formula, theory, band offset VBM(CaI2) − VBM(La2O3) [eV], band offset CBM(CaI2) − CBM(La2O3) [eV]
CaI2(0001) deposited on trigonal La2O3(0001), r2SCAN+rVV10 with HSE06 band edges, -0.61, -1.61